| Formula | Symmetry | Case | Theory | Remark | Result |
|---|---|---|---|---|---|
| gas-phase DEA channel Ta(SiH3)Cl4 + e⁻ → TaCl4 + SiH3⁻ | - | - | PBE0-D3(BJ)//ωB97X-D3(BJ) | not checked against measurements | 0 K thermochemical threshold energy 0.58 eV |
| a-InGaZnO4 (low density, 4.75 g/cc) | - | In atom (bonded to 5 O; 3.95 Å from the defect) at interstitial H (charge -1; as H on metal; nearest metals Ga at 1.6 Å, In at 2.2 Å, Zn at 3.5 Å, Zn at 3.8 Å and In at 4.0 Å) | r²SCAN | such values missed their lab check, which had only other elements; a learned potential made the glass; usually not the lowest form at this charge | indium-115 quadrupolar coupling C_Q 403 MHz; quadrupolar asymmetry parameter ηQ 0.38 |
| Cu | No. 225 | free-standing (100) slab, 0.72 nm thick,, 4 layers of atoms, upper face decorated with ordered fluorine adatoms at an areal density of 7.8 nm⁻² | PBEsol on rescaled r2SCAN geometries | this method missed its lab check on elements' work functions | work function Φ averaged over both faces 5.62 eV |
| W36Si54N10 (amorphous) | - | amorphized by a melt-quench cycle | LDA on PBEsol geometries | a learned potential made the glass | density of states at the Fermi level 0.39 states/(eV atom) |
| SiH2F2 adsorbate on NiSi2(111), Si-terminated | - | - | detailed balance with unit sticking on rev-vdW-DF2 | this method missed its lab check on binding energies | log10 of the desorption rate constant in s⁻¹ at 200 °C 13.2; log10 of the desorption rate constant in s⁻¹ at 300 °C 13.5; log10 of the desorption rate constant in s⁻¹ at 400 °C 13.6 |
| Ru(tmm) adsorbed on Ru(0001) precovered with 11.8 O per nm² | - | 1.02 nm² cell, tmm: trimethylenemethane | rev-vdW-DF2 | this method missed its lab check on clean surfaces | reaction energy of formation from solid ruthenium, gaseous CH4 and gaseous H2 5.04 eV |
| protonolysis reaction MoOF4(g) + N2H4(g) → MoO(NH2NH)F3(g) + HF(g) | - | - | transition-state theory with Eckart tunneling on PBE0-D3(BJ)//ωB97X-D3(BJ) | the same calculation in ωB97M-V missed its lab check on rates | base-10 logarithm of the limiting high-pressure rate constant k∞ in cm³ molecule⁻¹ s⁻¹ at 100 °C -13.9; base-10 logarithm of the limiting high-pressure rate constant k∞ in cm³ molecule⁻¹ s⁻¹ at 200 °C -14.1; base-10 logarithm of the limiting high-pressure rate constant k∞ in cm³ molecule⁻¹ s⁻¹ at 300 °C -14.1; base-10 logarithm of the limiting high-pressure rate constant k∞ in cm³ molecule⁻¹ s⁻¹ at 400 °C -14.2 |
| amorphous SiO2 surface bearing 4.1 OH groups per nm² | - | reaction O-H* + Ru(EtCp)2 → O-Ru(EtCp)* + EtCpH (Ru(EtCp)2 = bis(ethylcyclopentadienyl)ruthenium) at a full inhibitor layer of 1,2,4-triazole (bound by triazole + OH* → C2H2N3* + H2O; 3.4 per nm²), less one molecule per cell,, 1.45 nm² slab cell, gas phase at 10 Pa | transition-state theory on r2SCAN+rVV10 | not checked against measurements; one patch of a glass that a learned potential made; the slab has a lower form; with estimated vibrations | base-10 logarithm of the per-site net rate in s⁻¹ at 150 °C, assuming no competing reactions -19.6; base-10 logarithm of the per-site net rate in s⁻¹ at 250 °C, assuming no competing reactions -16.5; base-10 logarithm of the per-site net rate in s⁻¹ at 350 °C, assuming no competing reactions -14.4 |